Calculated properties

Calculations on interstitial O in amorphous In-Ga-Zn oxide (In:Ga:Zn = 1:1:2) (at a site where it rests at charge 0 as a peroxide ion, with O bonded to Ga at 1.90 Å, In at 2.47 Å, and O bonded to Ga at 1.89 Å, Zn at 2.03 Å, Fermi level at the conduction band minimum, against ½O2) with r²SCAN (remark: a learned potential made the glass; not checked against measurements, and a related check on crystals missed; one site in one model; includes a lasting rearrangement of the glass) yield an energy required to form the defect in charge state -2 of -0.41 eV.

Calculations on the reaction Al(N(CH3)2)(dmap)* → Al(dmap)* + N(CH3)2* on Al-terminated θ-CuAl2(001) (dmap: 1-dimethylamino-2-propoxide) with harmonic transition-state theory on RPBE//rev-vdW-DF2 (remark: the saddle has no imaginary mode on a rigid slab) yield a log10 of the rate constant of the forward reaction in s⁻¹ at 200 °C of 8.7, a log10 of the rate constant of the forward reaction in s⁻¹ at 300 °C of 9.6, a log10 of the rate constant of the forward reaction in s⁻¹ at 400 °C of 10.2 and a log10(k_rev/s⁻¹) at 300 °C, per site at unit coverages of 8.3.

Calculations on a surface Al atom (bonded to 9 Al, and to C of the adsorbate; 0.2 Å above the adsorbate-free surface's top heavy atom) beside intact adsorbed acetic acid on bare Al(111) (coverage 0.91 per nm²) with RPBE ΔSCF on r2SCAN+rVV10 geometries (remark: its lab check passed, but had no case like this) yield an Al 2p3/2 core-electron binding energy (CEBE) from EF on a scale anchored to one measured line of 72.61 eV and a binding energy offset of the aluminum 2p3/2 photoemission peak from the substrate's own peak of -0.03 eV.

Calculations on atomic F adsorbed on InP(100)-(2×2), ending in P dimers with one H each (areal density of adsorbates: 0.72 nm⁻²) with r2SCAN+rVV10 (remark: a bond of the surface opens) yield a substrate deformation energy E_def,sub of 1.86 eV, an interaction energy between the deformed adsorbate and the deformed surface of -5.27 eV, a nonlocal dispersion component of E_ads of -0.04 eV, a change in zero-point energy upon adsorption of 0.04 eV and a top harmonic vibrational wavenumber of the adsorbate of 334 cm^-1.

Calculations on an O atom (of a hydroxyl; neighbours Ga at 1.95 Å (which has 4 O), Zn at 2.07 Å (5 O), Zn at 2.36 Å (5 O); H at 0.968 Å; 0.97 Å from the defect) at interstitial H (charge +1; as a hydroxyl; nearest metals Ga at 2.3 Å, Zn at 2.6 Å, Zn at 2.9 Å, Zn at 3.6 Å and Zn at 3.6 Å) in low-density amorphous InGaZnO4 (5.53 g/cm³) (broadening = 1 eV, energy calibrated to expt. ZnO peak) with LAK with a full core hole on r2SCAN geometries (remark: not checked against measurements; a learned potential made the glass; includes a lasting rearrangement of the glass) yield an O K-edge absorption cross section at the 1st of 2 peaks of 1.52 Mb and an O K-edge XAS intensity at the top of peak 2 of 2 (as a cross section) of 0.53 Mb.

With HSE06, we obtain for Nb_Ti defect in a free-standing TiS3 monolayer (remark: such sites, shapes and spins missed their lab check) a net spin magnetic moment (q = -1) of 0.0 μB and a Nb–S bond length to the nearest neighbor (q = -1) of 2.48 Å.

Calculations on an O atom (bonded to 3 Zn; to 1 Ga and 3 Zn without the defect; 2.31 Å from the defect) at an O vacancy holding one H (charge +1; as H on metal; the missing O was bonded to 2 Ga and 2 Zn; nearest metals Ga at 1.8 Å, Zn at 2.1 Å, Ga at 2.4 Å, Zn at 2.6 Å and Ga at 3.4 Å) in amorphous Ga-Zn oxide (Ga:Zn = 2:1) with r²SCAN (remark: such values missed their lab check; a learned potential made the glass) yield a nuclear quadrupole coupling constant C_Q of ¹⁷O of 5.06 MHz and an asymmetry parameter of the nuclear quadrupole interaction of 0.39.

With RPBE, we obtain for a single Co adatom on Cu(100) under 1.5% of biaxial compression (remark: not checked against measurements) an Ed (hopping, easiest direction) of 0.537 eV and an exchange diffusion barrier with a surface atom of 0.846 eV.

Calculations on the reaction of aqueous HF with Ge(SiH3)(OH)2-H (a cluster model of SiGe) that breaks the Ge-H bond (3 additional explicit water molecules, 1 M etchant, direct pathway without adduct formation) with DLPNO-CCSD(T)/CBS//B3LYP-D4 plus ωB97M-V/SMD solvation (remark: this method missed its lab check) yield a ΔG of the reactant complex vs. separated reactants (25 °C) of 19.6 kJ mol⁻¹, a Gibbs free energy of activation for Ge–F bond formation, Ge–H bond cleavage and H transfer at 25 °C relative to the separated reactants of 132.7 kJ mol⁻¹ and a G(product complex) − G(separated reactants) at 25 °C of -14.2 kJ mol⁻¹.

Calculations on rutile-type TiO2 with 1 Si substituted for Ti per 8 formula units (coherent (001) film at -2% biaxial strain, one C2/m domain, ideal rutile axes chosen so that a ≤ b, 0 K, strain held constant) with PBEsol (remark: the same calculation in r2SCAN+rVV10 missed its lab check; undoped rutile TiO2 comes out much too soft) yield a minimum eigenvalue of the total (electronic + ionic) dielectric tensor of 78.0, a principal static dielectric constant ε2 (ε1 ≤ ε2 ≤ ε3) of 89.9 and a highest principal value of the static permittivity tensor of 123.

With PBEsol ΔSCF on HSE06 geometries, we obtain for a Ga atom (bonded to 1 H at 1.54 Å and 3 N at 1.96 to 1.97 Å; 0.9 Å into the GaN from the interface at the Ga face (0001) of GaN) in a stack of Al2O3/GaN(0001) stack (remark: atoms' shifts narrowly missed their lab check; one small model of the interface; the glass has partly ordered) a core-level shift (CLS) of Ga 2p from its mean binding energy at interior sites of the GaN of -0.29 eV, a gallium 2p binding energy shift excluding final-state effects, measured from the average line inside the GaN of -0.27 eV and a final-state part of the Ga 2p CLS (vs. GaN interior mean) of -0.02 eV.

With transition-state theory on r2SCAN+rVV10, we obtain for a single Cu adatom on Ru(0001) with 0.25 ML Ni substituted into the top layer (remark: not checked against measurements; the program warned about an electronic state; the added element's arrangement is assumed) a rate constant k_hop(25 °C) per path, easiest direction of 4.7e+09 s⁻¹, a rate constant k_hop(100 °C) per path, easiest direction of 1.6e+10 s⁻¹ and a rate constant k_hop(250 °C) per path, easiest direction of 6.5e+10 s⁻¹.